Simulation summary

We ran r2SCAN meta-GGA on a Zn atom (bonded to 4 O; 2.77 Å from the defect) at an O vacancy holding one H (charge -1; as H on metal; the missing O was bonded to 4 Zn; nearest metals Zn at 1.6 Å, Zn at 1.6 Å, Zn at 1.8 Å, Zn at 2.1 Å and Zn at 3.3 Å) in a-In-Zn-O (cation ratio In:Zn = 1:2) (remark: not checked against measurements; a learned potential made the glass; it may ionize in a larger cell; metals trap two of the electrons, and in HSE06 such forms are almost never as stable as charge +1; without the cell's charged background, about 0.2 eV higher per unit of positive charge; with the core hole its sign may differ) and found that its ΔE_B(Zn 1s, initial state) with respect to the pristine-film Zn average is -0.22 eV and its initial-state Zn 1s core-level shift (CLS) from the same atom's binding energy in the pristine structure is -0.01 eV.
We ran r2SCAN meta-GGA on a Zn atom (bonded to 4 O; 2.99 Å from the defect) at an O vacancy holding one H (charge -1; as H on metal; the missing O was bonded to 1 In and 3 Zn; nearest metals In at 1.5 Å, Zn at 1.8 Å, Zn at 1.9 Å, Zn at 2.2 Å and In at 3.3 Å) in a-In-Zn-O (cation ratio In:Zn = 1:3) (remark: not checked against measurements; a learned potential made the glass; it may ionize in a larger cell; metals trap two of the electrons, and in HSE06 such forms are almost never as stable as charge +1; without the cell's charged background, about 0.2 eV higher per unit of positive charge; with the core hole its sign may differ) and found that its ΔE_B(Zn 1s, initial state) with respect to the pristine-film Zn average is 0.10 eV and its initial-state Zn 1s core-level shift (CLS) from the same atom's binding energy in the pristine structure is -0.03 eV.